r2SCAN+rVV10//rev-vdW-DF2 gives the reaction CH3CH2CH3* → CH3CH2CH2* + H* on Ru(10-11) (remark: not checked against measurements) a ΔE of reaction with adsorbates at infinite separation of -0.68 eV.

ωB97M-V//r2SCAN+rVV10 predicts that the ligand transfer F* + Al(CH3)3 → CH3* + AlF(CH3)2, which hands CH3 to a top Zn atom (originally bonded to 4 F and 1 O) on fluorinated (101̄0)-oriented wurtzite ZnO, fluorine areal density 11.9×10¹⁴ cm⁻² (1.34 nm² cell) (remark: not checked against measurements; the surface is metastable, as it has a lower form) has an energy of reaction from isolated reactants to desorbed products, with the surface in its most stable structure found of -0.66 eV.

r2SCAN on r2SCAN+rVV10 geometries predicts that the reaction B-N + HF → B-F + H-N of one molecule with one B-N bond in threefold-coordinated (sp²) amorphous BN (lowest found in a search over such bonds) (remark: the same calculation in r2SCAN+rVV10 missed its lab check on reaction energies; the glass is a bond-switching model) has a ΔEr with respect to the isolated gas molecule and the empty glass host (exothermic if < 0) of -3.64 eV.

rev-vdW-DF2//r2SCAN+rVV10 gives the reaction O-H* + Hf(MeCp)2Me(OMe) → O-Hf(MeCp)2(OMe)* + CH4 (Hf(MeCp)2Me(OMe) = methoxo(methyl)bis(methylcyclopentadienyl)hafnium) on amorphous MoO₃ surface bearing 4.1 OH groups per square nanometer, a model of the native oxide on Mo metal (1.46 nm² cell) (remark: not checked against measurements; one patch of a glass that a learned potential made) a reaction energy including product desorption, relative to the separated reactants of -2.26 eV and a reaction energy between isolated reactants and isolated products, surface annealed of -2.36 eV.

rev-vdW-DF2 gives the surface step CCHCH₂CHC* + O* → CCHCHCHC* + OH* on the (111) face of iridium (remark: not checked against measurements) a ΔE of reaction with adsorbates at infinite separation of 0.38 eV.

ωB97M-V//r2SCAN+rVV10 predicts that the reaction O-[C5H13O2Si]* + RuCp2 → O-Ru(C5H5)* + [C5H13O2Si]C5H5 (RuCp2 = bis(cyclopentadienyl)ruthenium) at a full inhibitor layer of trimethoxy(propyl)silane (bound by Si(nPr)(OMe)3 + H* → SiC5H13O2* + CH4O; 2.8 per nm²), less one molecule per cell, on amorphous SiO2 with 4.1 OH per nm² (1.45 nm² cell) (remark: not checked against measurements; one patch of a glass that a learned potential made; the slab has a lower form) has a ΔE_rxn (separated reactants → adsorbed products) of 3.00 eV.

optB88-vdW//rev-vdW-DF2 predicts that the elementary step CH₂CCH₂* → CH₂CCH* + H* on the N-terminated (101̄1) surface of ε-phase TaN (remark: not checked against measurements) has a ΔE of reaction with adsorbates at infinite separation of -0.80 eV.

r2SCAN on r2SCAN+rVV10 geometries predicts that the reaction Si-O + HF → Si-F + H-O of one molecule with one Si-O bond in amorphous SiO_x (x = 1.75) in a supercell of composition Si₄₀O₇₀ (at one 1.63 Å bond picked as typical, with the attacked Si bonded to 3 O and 1 Si, and the leaving O to 2 Si at an angle of 147° to the bond) (remark: the same calculation in r2SCAN+rVV10 missed its lab check on reaction energies; the glass is a bond-switching model; the attacked bond doesn't fully break) has a ΔEr with respect to the isolated gas molecule and the empty glass host (exothermic if < 0) of 0.71 eV.

rev-vdW-DF2 predicts that *AlBrI₃ → *AlBrI₂ + *I on Al₃Ta(110) (Al-terminated) (remark: this method puts whole depositions too far uphill; a bond is so stretched that an adsorbate may be little more than its pieces) has a ΔE of reaction with adsorbates at infinite separation of -0.69 eV.

rev-vdW-DF2 predicts that F ligand loss on Al/Ni-terminated NiAl(110) (Al(CH₃CH(CH₂)CH₃)F₂* → Al(CH₃CH(CH₂)CH₃)F* + F*) (remark: this method puts whole depositions too far uphill) has a ΔE of reaction with adsorbates at infinite separation of 0.75 eV.

r2SCAN+rVV10//rev-vdW-DF2 gives *SiCl₂F → *SiClF + *Cl on NiSi₂(111) (Si-terminated) (remark: not checked against measurements) a ΔE of reaction with adsorbates at infinite separation of 0.22 eV.

optB88-vdW//rev-vdW-DF2 predicts that the decomposition of chemisorbed or physisorbed CH₃N to surface-bound CH₃ and N on Co/Si-terminated CoSi(100) (remark: not checked against measurements) has a ΔE of reaction with adsorbates at infinite separation of 0.37 eV.

rev-vdW-DF2 gives the elementary step CNH₂* → NH₂* + C* on the Si-terminated (111) surface of C54-TiSi₂ (remark: not checked against measurements; the surface itself rearranges) a ΔE of reaction with adsorbates at infinite separation of -1.03 eV.

r2SCAN+rVV10//rev-vdW-DF2 predicts that *Al(CH₃)₂Br → *Al(CH₃)₂ + *Br on Al₃Ti(110) (Al-terminated) (remark: this method puts whole depositions too far uphill; an adsorbate has partly split) has a ΔE of reaction with adsorbates at infinite separation of -0.09 eV.

rev-vdW-DF2//r2SCAN+rVV10 gives the etch step SF4(g) → F (on 1 Si) + SF3 (on 2 N), with the surface's N-Si and N-Si parted (SF4 breaking its S-F bond) on adsorbate-free β-Si₃N₄(101̄0) (1.32 nm² cell) (remark: not checked against measurements) a product energy relative to the separated reactants of -4.17 eV.

r2SCAN+rVV10//rev-vdW-DF2 predicts that the reaction CH3* → CH2* + H* on Rh(111) precovered with 6.0 CH3 per nm² (1.01 nm² cell) (remark: not checked against measurements; the search may have missed a lower arrangement of the layer; the slab's lower magnetic state isn't used) has a ΔE of reaction with adsorbates at infinite separation of -0.09 eV.

rev-vdW-DF2//r2SCAN+rVV10 gives the reaction Mo(NMe2)4 → C8H23MoN4* + H* (by C-H scission; Mo(NMe2)4 = tetrakis(dimethylamido)molybdenum) on clean (111) surface of platinum (1.07 nm² cell) (remark: not checked against measurements; its electronic state is in doubt) a ΔE_rxn (separated reactants → adsorbed products) of -3.41 eV.

RPBE//rev-vdW-DF2 gives the reaction MoO(OH)Br2* + H* → MoOBr2* + H2O* on Mo(111) (remark: this method puts whole depositions too far uphill) a ΔE of reaction with adsorbates at infinite separation of 0.36 eV.

optB88-vdW//rev-vdW-DF2 predicts that the decomposition of chemisorbed or physisorbed AlBrCl₂ to surface-bound AlBrCl and Cl on Al/Sc-terminated Al₃Sc(111) (remark: this method puts whole depositions too far uphill) has a ΔE of reaction with adsorbates at infinite separation of -0.10 eV.

optB88-vdW//rev-vdW-DF2 gives the reaction NH₂* + O* → NH* + OH* on Al-terminated θ-CuAl₂(001) (remark: not checked against measurements) a ΔE of reaction with adsorbates at infinite separation of 0.56 eV.

HSE06-D3(BJ)//r2SCAN+rVV10 predicts that the reaction Si(nPr)(OMe)3 → Si(nPr)(OMe)2* + OMe* (Si(nPr)(OMe)3 = trimethoxy(propyl)silane) on hydroxylated m-ZrO₂(1̄11) surface (4.5 bridging OH/nm²) (1.33 nm² cell) (remark: not checked against measurements) has a ΔE_rxn (separated reactants → adsorbed products) of -2.13 eV.

HSE06-D3(BJ)//r2SCAN+rVV10 with a ωB97M-V cluster correction gives the etch step (*Si)GeCl3 + H(g) → *Si• + GeHCl3(g) (H• breaking the last Ge-Si back bond, from the Ge side) on Si(111) with a full layer of H, one on each top Si atom (1.15 nm² cell) (remark: not checked against measurements; its electronic state is in doubt) an E(adsorbed products) − E(separated reactants) of -0.79 eV and a desorption energy (E_des) of the gas-phase product of 0.43 eV.

r2SCAN+rVV10 predicts that the reaction C2H3O2* → CH3* + CO2 at a full inhibitor layer of acetic acid (bound by AcOH → C2H3O2* + ½ H2; 7.4 per nm²) on clean (110) surface of tungsten (1.48 nm² cell) (remark: this method missed its lab check on layers' densities and losses) has a reaction energy before product desorption of 2.95 eV, a reaction energy to the separated products of 2.97 eV and a product desorption energy of 0.02 eV.

optB88-vdW//rev-vdW-DF2 gives the decomposition of chemisorbed or physisorbed CH₃F to surface-bound CH₃ and F on Al/Rh-terminated RhAl(110) (remark: not checked against measurements) a ΔE of reaction with adsorbates at infinite separation of -1.15 eV.

optB88-vdW//r2SCAN+rVV10 gives the reaction [C2H5O]* + HfCl4 → Cl* + [C2H5O]HfCl3 at a full inhibitor layer of ethanol (bound by EtOH → C2H5O* + ½ H2; 5.4 per nm²), less one molecule per cell, on clean (0001) surface of cobalt (1.47 nm² cell) (remark: not checked against measurements; other bonds change too; the reference layer relaxed to a lower form) a ΔE_rxn (separated reactants → adsorbed products) of -1.75 eV and a reaction energy including product desorption, relative to the separated reactants of -0.80 eV.

rev-vdW-DF2 predicts that the reaction COOH* → CO* + OH* on Si-terminated MnP-type RhSi(011) (axes b < a < c) (remark: not checked against measurements) has a ΔE of reaction with adsorbates at infinite separation of -0.87 eV.

rev-vdW-DF2 gives the reaction of adsorbed MoBr₄ with adsorbed Si to form adsorbed MoBr₃ and adsorbed SiBr on the Si-terminated (110) facet of Mo₃Si (remark: this method puts whole depositions too far uphill) a ΔE of reaction with adsorbates at infinite separation of -0.31 eV.

RPBE//rev-vdW-DF2 predicts that the reaction CH3CH* → CH3C* + H* on Si-terminated PtSi(011) (axes b < a < c) (remark: not checked against measurements; the surface itself rearranges) has a ΔE of reaction with adsorbates at infinite separation of 0.31 eV.

RPBE//r2SCAN+rVV10 predicts that the reaction H2 → H* + H* (on the surface's metal atoms) on Cu(100), with half a layer of Cl in fourfold hollows (c(2×2)) (1.01 nm² cell) (remark: not checked against measurements) has a reaction energy from the separated reactants to the adsorbed products, with the surface annealed of 0.64 eV.

r2SCAN+rVV10//rev-vdW-DF2 gives *CH₃NCH₂ → *CH₃NCH + *H on CoSi₂(111) (Si-terminated) (remark: not checked against measurements) a ΔE of reaction with adsorbates at infinite separation of -0.18 eV.

RPBE//rev-vdW-DF2 gives the reaction Mo(N(CH3)2)2* + H* → Mo(N(CH3)2)* + HN(CH3)2* on Si-terminated tetragonal MoSi2(112) (remark: this method puts whole depositions too far uphill) a ΔE of reaction with adsorbates at infinite separation of 0.48 eV.

rev-vdW-DF2 predicts that CH₂NH₂* dissociation into CH₂* and NH₂* on the Al/Co-terminated CoAl(110) surface (remark: not checked against measurements) has a ΔE of reaction with adsorbates at infinite separation of -0.30 eV.